## H-terminated Si(100)-(2×1), one H per surface dimer atom, reaction aniline → NHPh* + H* (by N-H scission, opening one of the surface's Si-Si bonds), simulation cell cross-section 1.18 nm²
optB88-vdW//r2SCAN+rVV10 results
remark: r2SCAN+rVV10 missed its lab check on barriers; the saddle covers only part of the step
E$_a$ from the adsorbed state: 1.04 eV
saddle-point energy relative to the isolated reactants: 0.54 eV

## geminal-silanol-terminated α-quartz SiO$_2$(0001) (9.7 OH nm⁻²), etch step (*O)2SiF2 + NH3(g) → (*O)SiF2(NH2) + *OH (NH3 breaking the Si-O back bond), supercell cross-section 1.44 nm²
RPBE//r2SCAN+rVV10 results
remark: r2SCAN+rVV10 missed its lab check on barriers; a higher saddle may lie on the way
energy barrier from the adsorbed reactants to the transition state: 2.03 eV
ΔE$_{TS}$ vs. isolated reactants: 1.56 eV
reverse barrier: 0.42 eV